Simulation summary

Q: What does DFT-PBE give for GaSb (+3% uniaxial strain along [111])?
A: The E_strain is 6.668 meV atom⁻¹ and the tension-positive uniaxial stress is 2.494 GPa.

Task: estimate the MACE-MPA-0 (machine-learned potential) result for Al3NP2 (P3m1).
Answer: bulk modulus B0 100 GPa